Relaxed structures from a DFT study of the reaction SiH2I2* → SiH2I* + I* on Si-terminated IrSi(011) (axes b < a < c) precovered with 8.9 Cl per nm²

They can include metastable forms and reference structures, such as a clean host or a free molecule. Learned potentials proposed many of the starting structures, and made any amorphous part.

A slab (Cl14Ir48Si48), relaxed in rev-vdW-DF2 with the first 48 atoms held:
110
Lattice="13.176 0 0 -5.5698 11.9409 0 0 0 25" pbc="T T F"
Si 6.923 2.416 6
Si -0.296 2.818 6
Si 2.237 5.401 6
Si 8.194 5.803 6
Si -2.449 8.386 6
Si 3.507 8.788 6
Si 6.04 11.371 6
Si -1.179 11.774 6
Ir 0.398 0.6 6.788
Ir 4.62 2.107 6.788
Ir 8.888 3.585 6.788
Ir -0.066 5.092 6.788
Ir 4.201 6.571 6.788
Ir 8.423 8.078 6.788
Ir -0.485 9.556 6.788
Ir 3.737 11.063 6.788
Ir 6.696 0.194 7.05
Ir 10.963 1.672 7.05
Ir 2.009 3.179 7.05
Ir 6.277 4.657 7.05
Ir -2.677 6.164 7.05
Ir 1.59 7.643 7.05
Ir 5.812 9.15 7.05
Ir -3.096 10.628 7.05
Si 2.703 0.961 7.837
Si 8.66 1.364 7.837
Si 11.193 3.947 7.837
Si 3.973 4.349 7.837
Si 6.506 6.932 7.837
Si -0.713 7.334 7.837
Si 1.82 9.917 7.837
Si 7.777 10.319 7.837
Si 12.434 0.724 8.916
Si 5.215 1.126 8.916
Si 7.747 3.709 8.916
Si 0.528 4.111 8.916
Si 3.061 6.694 8.916
Si 9.018 7.096 8.916
Si -1.625 9.68 8.916
Si 4.331 10.082 8.916
Ir 10.131 0.415 9.704
Ir 1.222 1.894 9.704
Ir 5.444 3.401 9.704
Ir 9.712 4.879 9.704
Ir 0.758 6.386 9.704
Ir 5.025 7.864 9.704
Ir -3.929 9.371 9.704
Ir 0.339 10.849 9.704
Ir 7.121 5.966 9.881
Ir -1.851 7.478 9.881
Ir 3.32 0.01 9.996
Ir 7.528 1.497 9.951
Ir -1.361 2.982 9.985
Ir 2.84 4.512 9.991
Ir 2.424 8.955 9.961
Ir 6.655 10.478 9.982
Si 9.534 2.648 10.745
Si -1.184 5.275 10.74
Si 4.843 5.65 10.713
Si 7.308 8.249 10.746
Si 3.501 2.312 10.761
Si 0.121 8.615 10.772
Si 2.639 11.235 10.769
Si -4.527 11.607 10.788
Si 0.157 2.103 11.847
Si 1.368 5.481 11.841
Si 3.938 8.073 11.824
Si -0.743 11.028 11.829
Si 5.222 11.499 11.841
Si 6.098 2.501 11.859
Si 8.616 5.098 11.897
Si -3.287 8.47 11.861
Ir 6.292 4.807 12.449
Ir -2.552 6.268 12.478
Ir 6.781 0.286 12.568
Ir 2.095 3.279 12.642
Ir 1.655 7.753 12.57
Ir 5.885 9.256 12.593
Ir -3.029 10.727 12.623
Ir 11.034 1.819 12.661
Ir 8.371 2.847 12.718
Ir 7.969 7.309 12.748
Ir 4.159 1.322 12.778
Ir 3.704 5.83 12.793
Ir 3.294 10.347 12.849
Ir -0.54 4.371 12.858
Ir -0.94 8.834 12.867
Ir 7.542 11.814 12.854
Si 4.433 3.642 13.625
Si 10.29 4.073 13.621
Si 5.752 6.858 13.636
Si 8.995 0.687 13.655
Si 1.941 0.964 13.7
Si -0.491 6.632 13.729
Si 8.119 9.556 13.668
Si 1.069 9.899 13.702
Cl 5.545 0.614 14.684
Cl 0.845 3.647 14.736
Cl 2.469 6.753 14.688
Cl 4.683 9.572 14.72
Cl -2.196 9.763 14.746
Cl 11.87 0.851 14.757
Cl 8.798 0.839 15.708
Cl 4.548 3.614 15.686
Cl 9.98 4.275 15.652
Cl 5.965 6.742 15.685
Cl 7.997 9.55 15.734
Cl 2.05 0.874 15.764
Cl -0.582 6.65 15.792
Cl 1.167 9.794 15.767
